Calculated properties

At the a photodiode's simulation (drift-diffusion, with HSE06's gap and AMSET on r2SCAN's bands) level, VInO4 [Cmcm, #63] (wavelength: 190, thickness: 2000, diameter: 50, bias: 3, gap: HSE06, bands: semilocal) shows a photodiode cut-off frequency of 0.64 GHz, a quantum efficiency under 190 nm illumination of 100 %, a bandwidth × quantum efficiency of 0.64 GHz and a saturation photocurrent density of 39.3 A/cm².
At the r²SCAN level, Ac4P3S [Cmmm, #65] shows a crystal density of 7.00 g/cm3, an energy relative to competing phases of 2 meV atom⁻¹, an energy of cohesion of 5.35 eV per atom and a Fermi-level density of states of 0.24 per eV per atom.
According to G0W0@r2SCAN, MgNiAl3 [P4/mmm] has a G0W0 quasiparticle lifetime of electrons 2 eV above the Fermi level of 11.4 fs, an electron inelastic mean free path λ at 2 eV in the G0W0 approximation of 11.4 nm, an electron inelastic mean free path λ at 5 eV in the G0W0 approximation of 2.96 nm, a hot-hole lifetime at 2 eV (G0W0) of 6.9 fs and a hole IMFP at 2 eV (G0W0) of 1.7 nm.
At the r²SCAN level, BaMg2O3 [Cmc21] (temperature: 300) shows a phonon thermal conductivity along the c axis at 300 K from r2SCAN Boltzmann transport calculations of 6.40 W/(m K).
At the r²SCAN level, Rh6TmSi4 (11-22) [P-6m2, #187] shows a specific surface energy of 2.1 J/m2.
At the r2SCAN+rVV10 level, Bi2Ca [Cmcm, #63] shows a ħω_p (minimum over directions) of 1.84 eV, a plasma frequency maximized over polarization directions of 5.97 eV, a ħω_p,a of 5.87 eV, a plasma energy along the b direction of 1.84 eV, a plasma energy along the c direction of 5.97 eV and an rms electron velocity at the Fermi level of 9.76 10⁵ m/s.
According to r2SCAN+U, V3Ru2NaO12 [P-1, #2] has an incompressibility of 68 GPa.
According to HSE06, orthorhombic MgSiN2 (temperature: 300, grain: 1000) has a lattice thermal conductivity along the most conductive direction at 300 K from the Boltzmann transport equation with HSE06 of 61.18 W/(m K), a Tr(κ_L)/3 of the isotope-pure crystal at 300 K from the phonon Boltzmann equation with HSE06 of 61.18 W/(m K), a fractional four-phonon scattering rate Γ_4/Γ_tot of heat-carrying phonons at 300 K from the HSE06 Boltzmann transport equation (BTE) of 2.2 %, a κ-weighted median phonon MFP (HSE06, BTE, 300 K) of 217.0 nm, an aa component of the lattice thermal conductivity tensor at 300 K (phonon Boltzmann equation, DFT-HSE06) of 53.50 W/(m K) and a lattice thermal conductivity along the b axis at 300 K from the Boltzmann transport equation with HSE06 of 61.18 W/(m K). When it is measured, the thermal conductivity is 21.9 W/(m K) (ceramic).
At the HSE06 level, VTaO4 [I41md, #109] (remark: without scattering by spins) shows an aa component of the lattice thermal conductivity tensor at 300 K (phonon Boltzmann equation, DFT-HSE06) of 12.88 W/(m K), a lattice thermal conductivity along the b axis at 300 K from the Boltzmann transport equation with HSE06 of 12.88 W/(m K), a HSE06 lattice thermal conductivity κ_lat in the c direction at 300 K from the phonon Boltzmann equation of 12.22 W/(m K), a Tr(κ_L)/3 of the isotope-pure crystal at 300 K from the phonon Boltzmann equation with HSE06 of 12.66 W/(m K) and a lattice thermal conductivity along the most conductive direction at 300 K from the Boltzmann transport equation with HSE06 of 12.88 W/(m K).
According to HSE06 with spin-orbit coupling, LiGeF3 [R3m, #160] has a computed energy band gap of 5.9 eV.
According to r2SCAN+rVV10, TiHf2O6 (010) [Pbcn, #60] has a specific surface energy of 1.5 J/m2.
At the r²SCAN level, bcc Co (110) shows a specific surface energy of 2.5 J/m2. When Co (phase not stated) is measured, the mean surface energy is 2.282 J/m² (high temperature, printed temperature unit doubtful).